r2SCAN+SOC gives a neutral Ca antisite on the Sr site (Ca_Sr) in AuCaSi3Sr (Fmmm, orthorhombic) (24-atom cell, from the pure elements) a defect formation energy of 0.04 eV.
PET-MAD-S 1.6 (machine-learned potential) gives a neutral Rh monovacancy (V_Rh) in Nb3Rh (Fm-3m, cubic) (32-atom cell, Nb-rich) a defect formation energy of 2.63 eV.
GGA-PBEsol predicts that a neutral Te vacancy (site 1 of 4) in MgCd5Te6 (R3) (24-atom cell, from the pure elements) has a defect formation energy of 2.67 eV.
GGA-PBEsol gives a neutral Sb vacancy (site 1 of 2) in Al6PAs3Sb2 (Pm) (24-atom cell, from the pure elements) a defect formation energy of 3.12 eV.
MS-PBEl gives a neutral native Pt interstitial (Pt_i) in AgAuIn3PtY3 (P3, trigonal) (27-atom cell, from the pure elements) (remark: doubtful: it includes the strain energy of another functional's geometry) a defect formation energy of 1.20 eV.
r2SCAN+D4 predicts that a neutral Bi vacancy (site 2 of 2) in CsRbMg2Bi2 (P4mm) (48-atom cell, from the pure elements) (remark: doubtful: it includes the strain energy of another functional's geometry) has a defect formation energy of 3.47 eV.
PET-OMAD-S (machine-learned potential) predicts that a neutral Ga vacancy (12-fold site) in Zr3IrGa5 (P31m) (27-atom cell, from the pure elements) has a defect formation energy of 1.90 eV.
HSE gives a neutral In antisite on the Ga site (In_Ga) (site 3 of 3) in AlGa3In4Sb8 (Cm, monoclinic) (32-atom cell, from the pure elements) (remark: doubtful: it includes the strain energy of another functional's geometry) a defect formation energy of -0.03 eV.
r2SCAN+SOC predicts that a neutral Au vacancy in AuAg2In (P-3m1) (36-atom cell, from the pure elements) has a defect formation energy of 0.85 eV.
GGA-PBEsol gives a neutral Se-on-S antisite (site 3 of 7) in Cd7HgS7Se (R3m) (48-atom cell, from the pure elements) a defect formation energy of 0.17 eV.
HSE gives a neutral Ir-on-W antisite (site 3 of 5) in W5MoIr5Cu (Pm) (24-atom cell, from the pure elements) (remark: doubtful: it includes the strain energy of another functional's geometry) a defect formation energy of -0.21 eV.
MACE-MPA-0 (machine-learned potential) gives a neutral P monovacancy (V_P) (9-fold site) in Ni4P4Sc3 (C2/m, monoclinic) (33-atom cell, from the pure elements) a defect formation energy of 2.54 eV.
PET-OMat-S (machine-learned potential) gives a neutral native Te interstitial (Te_i) in HgS3Te3Zn5 (P3m1, trigonal) (36-atom cell, from the pure elements) a defect formation energy of 1.53 eV.
r2SCAN+D3(BJ) predicts that a neutral native Pt interstitial (Pt_i) in PdPt5Se12 (C2/m, monoclinic) (36-atom cell, from the pure elements) has a defect formation energy of 1.61 eV.
r2SCAN+D4 gives a neutral native H interstitial (H_i) in hexagonal H3LaO3 (P63/m, hexagonal) (28-atom cell, from the pure elements) (remark: doubtful: it includes the strain energy of another functional's geometry) a defect formation energy of 2.01 eV.
SOGGA gives neutral O at an interstitial site (O_i) in Co3IrSi2 (Pmc21, orthorhombic) (24-atom cell, from the pure elements) (remark: doubtful: it includes the strain energy of another functional's geometry) a defect formation energy of 1.89 eV.
PET-OMAD-S (machine-learned potential) gives a neutral Sc-on-Se antisite (next to 1 Ca and 5 Sc) in CaScSe2 (P4/nmm) (32-atom cell, from the pure elements) a defect formation energy of 6.15 eV.
GGA-PBEsol gives a neutral Tl antisite on the vanadium site (Tl_V) in F6Tl2V (Fm-3m, cubic) (36-atom cell, from the pure elements) a defect formation energy of 5.32 eV.
GAM gives a neutral Se monovacancy (V_Se) (6-fold site) in a sheet of Bi2SSe2 (35-atom cell, from the pure elements) (remark: doubtful: it includes the strain energy of another functional's geometry) a defect formation energy of 1.24 eV.
GGA-PBEsol predicts that a neutral Ge antisite on the vanadium site (Ge_V) in GeV6W (Pm-3, cubic) (32-atom cell, from the pure elements) has a defect formation energy of 0.44 eV.
BLYP predicts that a neutral Zr vacancy in ZrNiGe2 (P4/nmm) (32-atom cell, from the pure elements) (remark: doubtful: it includes the strain energy of another functional's geometry) has a defect formation energy of 2.53 eV.
BEEF-vdW gives neutral O at an interstitial site (O_i) in Ag2MoPd9 (P4/mmm, tetragonal) (24-atom cell, from the pure elements) (remark: doubtful: it includes the strain energy of another functional's geometry) a defect formation energy of 0.70 eV.
LDA gives a neutral Ta antisite on the Al site (Ta_Al) in AlCu2Ta (P4mm, tetragonal) (32-atom cell, from the pure elements) (remark: doubtful: it includes the strain energy of another functional's geometry) a defect formation energy of 0.88 eV.
r²SCAN gives a neutral Nb antisite on the Ta site (Nb_Ta) in K4NbO12Ta3 (Im-3m, cubic) (40-atom cell, from the pure elements) a defect formation energy of 0.79 eV.